First-principles data

Q: What does HSE give for a Hf atom (bonded to 7 O at 1.94 to 2.53 Å and 1 H at 2.01 Å; bonded to the added H; 1.5 Å into the orthorhombic Hf0.5Zr0.5O2 from the interface) at interstitial H (charge -1; 3.4 Å into the orthorhombic Hf0.5Zr0.5O2 from the interface) in a stack of layer of (100)-oriented o-Hf₀.₅Zr₀.₅O₂ with an amorphous SiO₂ underlayer (remark: one small model of the interface; the alloy is an ordered stand-in)?
A: The ground-state IAO charge of Hf is 1.45 e.